Computed values

crystal, case, functional, ¹⁴N nuclear quadrupole coupling constant [MHz], local spin population from Voronoi analysis [electrons]
wurtzite aluminum nitride, "germanium-on-aluminum substitution complexed with a sulfur-on-nitrogen substitution, charge -1, spin 1/2, about Cs symmetry, nucleus: N with 4 Al at 1.86 to 1.91 Å, 3.16 Å from the atom with the most spin", r2SCAN on HSE06 geometries, -0.28, 0.044